With PBE+D3(BJ), we obtain for SiS$_2$ [P2$_1$/c, No. 14] an energy per atom referenced to the Ibam structure of -9.74 meV atom⁻¹. With r2SCAN meta-GGA, we obtain for ZnSiO$_3$ [Ibam, No. 72] (initially C2/c) (remark: doubtful: it includes the strain energy of another functional's geometry) an energy per atom referenced to the Ibam structure of 0.010 meV atom⁻¹.